Calculated properties

compound & symmetry & theory & result \\
\hline
orthorhombic Al$_{3}$CuY & Pnma & DFT-r2SCAN & Y 4d contribution to N(E$_{F}$) in states per eV per Y atom 0.61; Cu 3d contribution to N(E$_{F}$) in states per eV per Cu atom 0.059; Al 3p contribution to N(E$_{F}$) in states per eV per Al atom 0.16 \\
CsTlMoCl6 & P312 & r²SCAN+U+rVV10 & nearest-neighbour Mo–Cl distance 2.40 Å; nearest-neighbour Tl–Cl distance 3.13 Å; nearest-neighbour Cs–Cl distance 3.40 Å \\
monoclinic Be$_{2}$CdKF$_{8}$ & C2/m & DFT-r2SCAN & number of electrons in occupied 3p states per K atom 6.0; occupied K 3p band centre relative to the VBM -9.37 eV; number of electrons in occupied 4d states per Cd atom 10; occupied Cd 4d band centre relative to the VBM -4.56 eV; number of electrons in occupied 2p states per F atom 5.6; occupied F 2p band centre relative to the VBM -1.89 eV \\
trigonal BiMg$_{2}$SrSb & P3m1 & r²SCAN+rVV10 shifted to the HSE06 gap & static refractive index n(0) 3.11; ε$_{∞}$ 9.65; refractive index at 589 nm 3.89; long-wavelength birefringence 0.030; refractive-index anisotropy at 589 nm 0.060; lowest photon energy with direct absorption coefficient α$_{dir}$ ≥ 1 μm⁻¹ 1.70 eV \\